DFT results

We ran MS1 on a N-for-O substitution (site 4 of 4) in Mg₃Zn₄O₇ in No. 44 (1 in 14) and found that its net spin magnetization integrated over the cell is 1 μB and its maximum spin magnetic moment on a single atom is 0.527 μB.
When Ge substituting for N (site 1 of 2) in alpha-SrCN2 in Pnma (1 in 16) is calculated with WC, the net spin magnetization integrated over the cell is 1 μB and the maximum spin magnetic moment on a single atom is 0.525 μB.
When a neutral In vacancy (site 1 of 3) in ScInN₂ in No. 99 (48-atom cell) is calculated with r2SCAN+rVV10 (remark: doubtful: the moment doesn't fit the electron count, so bands are partly filled on this k-mesh), the net spin magnetization integrated over the cell is 2.065 μB and the maximum spin magnetic moment on a single atom is 0.215 μB.
When an Ag-for-Ru substitution in RuCoCu₂ in No. 123 (1 in 9) is calculated with vdW-DF-cx (remark: doubtful), the net spin magnetization integrated over the cell is 18.26 μB.
When a Se-for-Br substitution in Cs₂SnBr₂Cl₄ in No. 139 (1 in 8) is calculated with PBEsol, the net spin magnetization integrated over the cell is 1 μB and the maximum spin magnetic moment on a single atom is 0.483 μB.
When a Ru-for-Bi substitution (site 2 of 2) in SrBi₂O₄ in No. 12 (1 in 8) is calculated with rVV10, the net spin magnetization integrated over the cell is 1 μB and the maximum spin magnetic moment on a single atom is 0.562 μB.
We ran r2SCAN+rVV10 on a neutral Pd vacancy in MnPd₂O₆ in No. 162 (27-atom cell) and found that its net spin magnetization integrated over the cell is 5 μB and its maximum spin magnetic moment on a single atom is 2.198 μB.
We ran PBEsol on a Pb-for-Mg substitution in antifluorite magnesium methanide (1 in 32) (remark: doubtful) and found that its net spin magnetization integrated over the cell is 0.222 μB and its maximum spin magnetic moment on a single atom is 0.031 μB.
We ran PBEsol on a Mn-for-Ni substitution in nickel monoxide in No. 166 (1 in 14) and found that its net spin magnetization integrated over the cell is 3 μB and its maximum spin magnetic moment on a single atom is 3.842 μB.
When Co substituting for Cr in Na2ScCrSe4 in P2/m (1 in 4) is calculated with HSE06, the net spin magnetization integrated over the cell is 9 μB and the maximum spin magnetic moment on a single atom is 3.183 μB.
We ran PBEsol on a neutral Ti interstitial in Ba₂TiSnO₆ in No. 225 (40-atom cell) and found that its net spin magnetization integrated over the cell is 1.983 μB and its maximum spin magnetic moment on a single atom is 0.648 μB.
When a neutral O vacancy (6-fold site) in Mg₆NiO₈ in No. 225 (60-atom cell) is calculated with PBEsol+SOC, the net spin magnetization integrated over the cell is 1.998 μB, the maximum spin magnetic moment on a single atom is 0.353 μB and the largest orbital moment magnitude on any atom is 0.024 μB.
We ran HSE06 on a neutral Na interstitial in Na₂FeGeS₄ in No. 82 (32-atom cell) and found that its net spin magnetization integrated over the cell is 15 μB and its maximum spin magnetic moment on a single atom is 3.487 μB.
When an Ag-for-Fe substitution in ε-iron monosilicide in No. 198 (1 in 32) is calculated with PBEsol+SOC (remark: doubtful: the moment doesn't fit the electron count, so bands are partly filled on this k-mesh), the net spin magnetization integrated over the cell is 25.9 μB, the maximum spin magnetic moment on a single atom is 1.286 μB and the largest orbital moment magnitude on any atom is 0.054 μB.
We ran TPSS on neutral antisite Ga on the Hf sublattice in RbGaHf₂O₆ in No. 123 (30-atom cell) and found that its net spin magnetization integrated over the cell is 1 μB and its maximum spin magnetic moment on a single atom is 0.271 μB.
We ran PBEsol on an As-for-Te substitution (next to 1 Cd and 3 Hg) in Cd₃Hg₂SeTe₄ in No. 160 (1 in 16) (remark: doubtful) and found that its net spin magnetization integrated over the cell is 0.464 μB and its maximum spin magnetic moment on a single atom is 0.039 μB.
When a Na-for-Ca substitution in calcium pyroniobate in No. 227 (1 in 8) is calculated with r2SCAN, the net spin magnetization integrated over the cell is 1 μB and the maximum spin magnetic moment on a single atom is 0.418 μB.
When a neutral O vacancy (site 1 of 5) in CoBiAsO₅ in No. 2 (32-atom cell) is calculated with r2SCAN, the net spin magnetization integrated over the cell is 12 μB and the maximum spin magnetic moment on a single atom is 2.638 μB.
We ran PBEsol on a neutral Ge-on-Sr antisite in Sr2MnGe2O7 in P-421m (48-atom cell) and found that its net spin magnetization integrated over the cell is 20 μB and its maximum spin magnetic moment on a single atom is 4.033 μB.
When Pb substituting for Sc (site 2 of 3) in Sc3InAl2N6 in Pm (1 in 12) is calculated with PBEsol (remark: doubtful), the net spin magnetization integrated over the cell is 0.445 μB and the maximum spin magnetic moment on a single atom is 0.077 μB.
We ran r2SCAN on a Ga-for-Fe substitution in Cs₃FeBr₅ in No. 140 (1 in 4) (remark: doubtful: the run may have ended in a false, metastable or unconverged electronic or spin state) and found that its net spin magnetization integrated over the cell is 11 μB and its maximum spin magnetic moment on a single atom is 3.354 μB.
We ran r2SCAN+D3(BJ)-ATM on a neutral Ta vacancy in a sheet of TaOI₂ (32-atom cell) and found that its net spin magnetization integrated over the cell is 1 μB and its maximum spin magnetic moment on a single atom is 0.111 μB.
When a neutral Sb vacancy (6-fold site) in BiSbSTe₂ in No. 1 (30-atom cell) is calculated with rev-vdW-DF2 (remark: doubtful), the net spin magnetization integrated over the cell is 0.436 μB and the maximum spin magnetic moment on a single atom is 0.092 μB.
When a Ta-for-Sn substitution in NaCl-type tin(II) selenide (1 in 16) is calculated with MS1 (remark: doubtful: the moment doesn't fit the electron count, so bands are partly filled on this k-mesh), the net spin magnetization integrated over the cell is 1.457 μB and the maximum spin magnetic moment on a single atom is 1.048 μB.